Simulation summary

scandium trialuminide (Al3Sc) in Pm-3m, no. 221, He at a vacancy trap on the Al sublattice, helium with 8 Al and 4 Sc in its coordination shell by DFT (r2SCAN) (remark: not checked against measurements) -> binding energy of interstitial helium to the vacancy excluding ZPE (positive for attraction) 1.70 eV, E_b of interstitial He to the vacancy (with ZPE, E_b > 0 for attraction) 1.74 eV
molybdenum (Mo) in Im-3m, no. 229, He–vacancy complex, He coordinated by 14 Mo by PBEsol on rescaled r2SCAN geometries (remark: not checked against measurements) -> binding energy of interstitial helium to the vacancy excluding ZPE (positive for attraction) 3.56 eV, energy released when the vacancy captures an interstitial He atom (positive if exothermic, with r²SCAN zero-point correction) 3.57 eV
TiN in Fm-3m, He trapped at a vacancy of N, He next to 3 Ti and 3 N by DFT (r2SCAN) (remark: not checked against measurements) -> binding energy of interstitial helium to the vacancy excluding ZPE (positive for attraction) 1.56 eV, E_b of interstitial He to the vacancy (with ZPE, E_b > 0 for attraction) 1.61 eV
copper dialuminide (CuAl2) in I4/mcm, no. 140, He at a vacancy trap on the Cu sublattice, 10 Al and 3 Cu around He, after a single Al atom has migrated from its regular site to one normally occupied by Cu by DFT (r2SCAN) (remark: not checked against measurements) -> binding energy of interstitial helium to the vacancy excluding ZPE (positive for attraction) 0.60 eV, E_b of interstitial He to the vacancy (with ZPE, E_b > 0 for attraction) 0.60 eV
TiSi2 in Fddd, He trapped at a vacancy of Ti, He next to 10 Si and 4 Ti by RPBE on rescaled r2SCAN geometries (remark: not checked against measurements) -> binding energy of interstitial helium to the vacancy excluding ZPE (positive for attraction) 2.74 eV, energy released when the vacancy captures an interstitial He atom (positive if exothermic, with r²SCAN zero-point correction) 2.75 eV